When ZrNbSn (#139) is calculated with r²SCAN+D3(BJ)-ATM, the volume is 21.0 Å^3/atom.
When Fr<sub>2</sub>KLaI<sub>6</sub> (#225) is calculated with SCAN+rVV10, the volume is 52.5 Å^3/atom.
We ran PET-OMat-S (machine-learned potential) on LiYS2 (I-42d) and found that its volume is 25.7 Å^3/atom.
We ran HSE12s on ZrV<sub>3</sub>P<sub>2</sub> (#107) and found that its volume is 13.9 Å^3/atom.